First-principles data

We ran PBEsol on ZrTiO4 (space group C2/m) and found that its E_form is -3.28 eV per atom. As measured, ZrTiO4 (Pbcn) has a formation enthalpy of -2024.1 kJ/mol (298 K).
When ZrHfBa₈O₁₂ (space group No. 148) is calculated with PW91 (remark: doubtful: it includes the strain energy of another functional's geometry), the E_form is -2.97 eV per atom.
When RuMnP₂ (space group No. 26) is calculated with MACE-MPA-0 (machine-learned potential), the E_form is -0.63 eV per atom.
When PbCaTiRuO6 (space group I-4) is calculated with LDA (remark: doubtful: it includes the strain energy of another functional's geometry), the E_form is -2.37 eV per atom.
When a 2D sheet of 3R-MoSe₂ (space group No. 160) (1-layer) is calculated with PBE+D3(BJ), the E_form is -0.57 eV per atom.
When Li₈SiGeO₈ (space group No. 38) is calculated with PBEsol, the E_form is -2.17 eV per atom.
We ran PBE+D3(BJ) on a 2D sheet of W₂Se₃Te (space group No. 11) (1-layer) and found that its E_form is -0.31 eV per atom.
When ε-TaN (space group No. 189) is calculated with PBE, the E_form is -1.18 eV per atom. In experiments on TaN (phase not stated), the formation enthalpy is -242.62 kJ/mol (298 K).